PBE gives the (010) surface of InAl4P3As2 (Cm) (4.0 Å film) a CBM depth below vacuum of 3.69 eV.